DFT results

crystal	space group	case	method	result
wurtzite zinc monosulfide	P6_3mc, hexagonal	(11-20) surface, 3.8 Å film	PBE	mean nearest-neighbour distance 2.266 Å; z_max − z_min of the slab's atomic positions 2.174 Å; shortest interatomic distance d_min 2.266 Å
RuMn2Ge	Ama2, orthorhombic	(100) surface, 4.1 Å film	PBEsol	mean nearest-neighbour distance 2.473 Å; z_max − z_min of the slab's atomic positions 2.636 Å; shortest interatomic distance d_min 2.421 Å
Al3Sb2As	P3m1	(11-20) surface, 6.4 Å film	PBE	mean nearest-neighbour distance 2.580 Å; z_max − z_min of the slab's atomic positions 4.979 Å; shortest interatomic distance d_min 2.452 Å
Ni2Fe5	C2/m, monoclinic	(100) surface, 8.2 Å film	PBEsol	mean nearest-neighbour distance 2.390 Å; z_max − z_min of the slab's atomic positions 7.200 Å; shortest interatomic distance d_min 2.336 Å
AgBiPCl	R3m	sheet, 2 layers	r2SCAN+D3(BJ)	mean nearest-neighbour distance 2.649 Å; distance between the outermost atomic planes 12.12 Å; mean interlayer distance 7.512 Å
NaPtInPb	F-43m	(110) surface, 7.3 Å film	PBEsol	mean nearest-neighbour distance 2.908 Å; z_max − z_min of the slab's atomic positions 6.972 Å; shortest interatomic distance d_min 2.755 Å
HfSiO4 (hafnium(IV) silicate)	P2_1/c, monoclinic	(001) surface, 7.5 Å film	PBE	mean nearest-neighbour distance 1.808 Å; z_max − z_min of the slab's atomic positions 6.319 Å; shortest interatomic distance d_min 1.686 Å
Al3Ga2As5	I-4m2, tetragonal	(100) surface, 8.1 Å film	PBE	mean nearest-neighbour distance 2.463 Å; z_max − z_min of the slab's atomic positions 6.671 Å; shortest interatomic distance d_min 2.446 Å
δ-tungsten mononitride	-	(11-20) surface, 8.6 Å film	PBE	mean nearest-neighbour distance 2.140 Å; z_max − z_min of the slab's atomic positions 7.051 Å; shortest interatomic distance d_min 2.099 Å
Ti2Hf	C2/m, monoclinic	(010) surface, 9.2 Å film	PBE	mean nearest-neighbour distance 2.814 Å; z_max − z_min of the slab's atomic positions 7.453 Å; shortest interatomic distance d_min 2.717 Å
NbTiZrN3	Imm2, orthorhombic	(010) surface, 4.4 Å film	PBEsol	mean nearest-neighbour distance 2.143 Å; z_max − z_min of the slab's atomic positions 2.532 Å; shortest interatomic distance d_min 2.133 Å
MoWTa	P3m1, trigonal	(11-20) surface, 4.5 Å film	PBE	mean nearest-neighbour distance 2.593 Å; z_max − z_min of the slab's atomic positions 2.319 Å; shortest interatomic distance d_min 2.558 Å